A slab model of the (001) surface of NiO (about 10 Å thick) was studied in DFT (PBEsol) (remark: doubtful), where its calculated E_gap equals 0.00 eV.

A nanosheet of MoSeTe (P6₃mc, No. 186) (2 layers) was studied in DFT (LDA) (remark: doubtful), where its EA equals 4.81 eV.

CsScBr2Cl (P4/mmm) was studied in SCAN (remark: doubtful: the cell and its end members may not have kept one structure), where its ΔE_mix vs. Pm3̄m CsScBr₃ and Pm3̄m CsScCl₃ equals 4.701 meV atom⁻¹.

Cu substituting for Ni (next to 1 Bi, 3 Ni and 6 Sn) in Ni3Sn3Bi (Cm) (16.7% Cu) was studied in DFT (LDA), where its electronic DOS in a window of about ±0.4 eV centered on the Fermi energy equals 0.437 states/eV per atom.

Al on the Nb site in NbSnS₄ (P3m1, No. 156) (1 in 4) was studied in DFT (r2SCAN) (remark: doubtful: it includes the strain energy of another functional's geometry), where its substitution energy equals 0.43 eV.

Within DFT (PBE), Ag₃Ca (Pm3̄m, No. 221) (remark: doubtful) is found to have an electronic DOS in a window of about ±0.4 eV centered on the Fermi energy of 0.448 states/eV per atom.

Al on the Mn site in a sheet of Bi₂MnTe₄ (1 in 4) was studied in DFT (PBE), where its substitution energy equals -0.31 eV.

Within PBE+D3(BJ), a (112̄0) slab of AlInAsSb (R3m, No. 160) (8.6 Å film) (remark: doubtful: it includes the strain energy of another functional's geometry) is found to have a surface energy per unit area of 0.55 J/m^2.

Neutral Li on the Ti site in TiLi₅P₃ (P1̄, No. 2) (36-atom cell, from the pure elements) was studied in MS2 (remark: doubtful: it includes the strain energy of another functional's geometry), where its formation enthalpy equals 3.42 eV.

Zr₃Hf₂CN₄ (Cm, No. 8) was studied in DFT (r2SCAN), where its electronic DOS in a window of about ±0.4 eV centered on the Fermi energy equals 0.283 states/eV per atom.

Within DFT (PBE), the (10-10) surface of CaLiAs (P-62m) (18.6 Å film) is found to have a ⟨dNN⟩ of 2.801 Å, a separation of the film's two opposite outermost atomic planes of 17.48 Å and a min. internuclear distance of 2.668 Å.

FeCo3 (P-6m2) was studied in EAM (force field), where its V/N equals 11.2 Å3/atom.